Simulation summary

We ran r²SCAN on HoZrPt6 in P4/mmm (remark: 4f levels left out) and found that its calculated band gap is 0.00 eV.

We ran HSE on BaAlF<sub>5</sub> (barium pentafluoroaluminate) in P2<sub>1</sub>2<sub>1</sub>2<sub>1</sub> and found that its calculated band gap is 10.01 eV.

We ran r²SCAN on LaRhPdGe<sub>2</sub> in I-4m2 and found that its calculated band gap is 0.00 eV.

When BiIn<sub>2</sub>AsS<sub>6</sub> in Cm is calculated with DD-RSH-CAM with spin-orbit coupling, the calculated band gap is 1.54 eV.